Computed values

Calculations on a neutral Sr vacancy defect in monoclinic SrAlVO5 (C2/c, monoclinic) (periodic cell with 32 atoms) with PBEsol yield a M_tot per cell of 2 μB and a maximum spin magnetic moment on a single atom of 0.496 μB.

With r2SCAN+rVV10, we obtain for a Se-for-Ge substitution in orthorhombic CuGeO3 (Pmma, orthorhombic) (25% Se substitution) (remark: not the ground state) a M_tot per cell of 4 μB and a maximum spin magnetic moment on a single atom of 0.719 μB.

With r2SCAN+rVV10, we obtain for a neutral I vacancy defect (site 1 of 2) in monoclinic Sr4GeTeI2 (P2/m, monoclinic) (periodic cell with 32 atoms) a M_tot per cell of 1 μB and a maximum spin magnetic moment on a single atom of 0.026 μB.

With PBEsol, we obtain for a Ti-for-Sc substitution in orthorhombic ScZr2In3 (Cmmm, orthorhombic) (sublattice concentration 1/6) (remark: doubtful) a M_tot per cell of 0.114 μB.

Calculations on a Pb-for-Li substitution (site 1 of 2) in monoclinic Li2ZnSnS4 (Pc, monoclinic) (sublattice concentration 1/8) with r2SCAN+rVV10 yield a M_tot per cell of 1 μB and a maximum spin magnetic moment on a single atom of 0.180 μB.

With PBEsol, we obtain for a neutral In vacancy defect in tetragonal HgIn2S4 (I4_1/amd, tetragonal) (periodic cell with 28 atoms) (remark: doubtful: the moment doesn't fit the electron count, so bands are partly filled on this k-mesh) a M_tot per cell of 0.584 μB and a maximum spin magnetic moment on a single atom of 0.092 μB.

Calculations on a Pt-for-Ag substitution in tetragonal AgCuAsO4 (I-4, tetragonal) (sublattice concentration 1/4) with PBEsol (remark: doubtful: the moment doesn't fit the electron count, so bands are partly filled on this k-mesh) yield a M_tot per cell of 1.452 μB and a maximum spin magnetic moment on a single atom of 0.332 μB.

With SCAN+rVV10, we obtain for a Bi-for-Ca substitution in monoclinic CaV2O5 (P2_1/m, monoclinic) (sublattice concentration 1/4) (remark: doubtful) a M_tot per cell of 0.046 μB and a maximum spin magnetic moment on a single atom of 1.210 μB.

Calculations on a neutral N vacancy defect in monoclinic PbC2N2S2 (C2/c, monoclinic) (periodic cell with 28 atoms) with PBEsol yield a M_tot per cell of 1 μB and a maximum spin magnetic moment on a single atom of 0.173 μB.

With BEEF-vdW, we obtain for a neutral Te self-interstitial in monoclinic BaCuCrTe3 (P2_1/m, monoclinic) (periodic cell with 24 atoms) a M_tot per cell of 12 μB and a maximum spin magnetic moment on a single atom of 3.180 μB.

Calculations on an Ag-for-Sn substitution in rhombohedral CaSnO3 (R-3, rhombohedral) (sublattice concentration 1/6) with PBEsol+U yield a M_tot per cell of 1 μB and a maximum spin magnetic moment on a single atom of 0.263 μB.

With HSE06, we obtain for an Al-for-Fe substitution in tetragonal Fe2PtNi (I4/mmm, tetragonal) (sublattice concentration 1/16) (remark: doubtful) a M_tot per cell of 54.81 μB.

Calculations on Sn substituting for Tl in PdTl2F6 (Fm-3m) (1 in 8) with LDA yield a M_tot per cell of 1 μB and a maximum spin magnetic moment on a single atom of 0.568 μB.

Calculations on a Ta-for-Ga substitution in zinc-blende GaSb (3.7% Ta substitution) with PBEsol (remark: doubtful: the moment doesn't fit the electron count, so bands are partly filled on this k-mesh) yield a M_tot per cell of 1.75 μB and a maximum spin magnetic moment on a single atom of 0.884 μB.

With PBEsol, we obtain for an Au-for-Mn substitution in tau-MnAl (sublattice concentration 1/16) (remark: doubtful) a M_tot per cell of 33.05 μB.

With r2SCAN+D3(BJ)-ATM, we obtain for a Li-for-Si substitution in orthorhombic CuSiO3 (Pmma, orthorhombic) (25% Li substitution) (remark: not the ground state; doubtful: the moment doesn't fit the electron count, so bands are partly filled on this k-mesh) a M_tot per cell of 3.912 μB and a maximum spin magnetic moment on a single atom of 0.541 μB.

Calculations on a neutral H vacancy (site 1 of 2) in NaAcFeH6 (P3m1) (27-atom cell) with rSCAN yield a M_tot per cell of 0.999 μB and a maximum spin magnetic moment on a single atom of 0.614 μB.

With PBEsol+D3(BJ), we obtain for a Zn-for-Al substitution (site 2 of 4) in trigonal Al2TeSe (P3m1, trigonal) (sublattice concentration 1/16) (remark: doubtful: the moment doesn't fit the electron count, so bands are partly filled on this k-mesh) a M_tot per cell of 0.529 μB and a maximum spin magnetic moment on a single atom of 0.020 μB.

With r2SCAN, we obtain for a Zr-for-Ba substitution (4-fold site) in palmierite-type Ba3Nb2O8 (sublattice concentration 1/6) (remark: doubtful: the moment doesn't fit the electron count, so bands are partly filled on this k-mesh) a M_tot per cell of 1.75 μB and a maximum spin magnetic moment on a single atom of 0.461 μB.

With r2SCAN, we obtain for a neutral Ti antisite on the Cu site in triclinic CuTiO3 (P-1, triclinic) (periodic cell with 30 atoms) (remark: doubtful: the moment doesn't fit the electron count, so bands are partly filled on this k-mesh) a M_tot per cell of 2.186 μB and a maximum spin magnetic moment on a single atom of 0.506 μB.

With PBEsol, we obtain for a neutral Cl vacancy defect in hexagonal Ca2NCl (P6_3/mmc, hexagonal) (periodic cell with 32 atoms) a M_tot per cell of 1 μB and a maximum spin magnetic moment on a single atom of 0.018 μB.

With r2SCAN, we obtain for Al substituting for Ge in Zr2TiGeO8 (I-4) (1 in 4) a M_tot per cell of 1 μB and a maximum spin magnetic moment on a single atom of 0.096 μB.

Calculations on F substituting for O (site 2 of 2) in Ca3RuO6 (R-3) (1 in 24) with PBEsol yield a M_tot per cell of 9 μB and a maximum spin magnetic moment on a single atom of 1.282 μB.

With r2SCAN, we obtain for a Lu-for-Nb substitution in wolframite InNbO4 (25% Lu substitution) a M_tot per cell of 2 μB and a maximum spin magnetic moment on a single atom of 0.593 μB.